First-principles data

According to HSE06 on r2SCAN geometries, MgZnO2 (Pmc21) with 12.5% of the Zn sites occupied by Nb (2.6×10²¹ cm⁻³) (long-range-ordered alloy, q = 0 dopant with periodic images, r2SCAN lattice of the undoped host, site point group m, no SOC) (remark: not checked against measurements; the host is distorted throughout the cell; another form is close in energy, and other methods may prefer it) has a first moment of the lowest majority-spin Nb d conduction-band level above the VBM of 5.81 eV, a bottom of the lowest Nb d level in the majority-spin channel of the conduction band, relative to the valence band maximum of 5.24 eV, an E_top − E_VBM of the lowest majority-spin Nb d resonance in the conduction band of 6.08 eV, an occupancy of the lowest majority-spin Nb d resonance in the conduction band of 0.0 % and a share on Nb of the lowest majority-spin Nb d level in the conduction band of 61 %.